First-principles data

ZnMnTi2O6 in R3 by PBEsol+DMFT at 600 K => magnetic-ion contribution to the states at the poorer edge of the DMFT gap (0 if there is no gap or a wide band sets it) 0.0 %, site-averaged persistent magnetic moment μ_Mn in DMFT 4.8 μB